## hcp Ni (P63/mmc)
MS2 results
magnetic moment: 0.71 Bohr magnetons per atom
measured: Ni (Fm-3m): saturation moment per atom = 0.6 μB (bulk value)

## tetragonal ordered RbCl0.8I0.2 (P4/mmm, tetragonal)
GGA-PBE results
elastic stiffness constant C33: 30.99 GPa
elastic stiffness constant C44: 2.48 GPa

## cubic CrNbN2 (Fd-3m, cubic)
WC results
theoretical Eg: 0.00 eV

## tetragonal Fe5Co2Ni3 (P4/mmm, tetragonal)
GGA-PBEsol results
magnetic moment: 1.74 Bohr magnetons per atom

## GaNbC2 (P63mc)
GGA-PBE results
volume: 13.9 Å³ per atom

## monoclinic ordered Sc0.75In0.25N (P2_1/m, monoclinic), under uniaxial strain of +1.5% in the [100] direction, other dimensions fixed
r²SCAN results
theoretical Eg^dir: 1.273 eV

## tetragonal NiAg2Cu4 (I4mm, tetragonal), under 4 GPa pressure
EAM (force field) results
remark: doubtful: it relaxed to a cell whose proportions differ from the given one's by over 8%
volume: 13.1 Å³ per atom

## BN (boron nitride), ultrathin sheet
HSE results
ionization potential (IP): 6.64 eV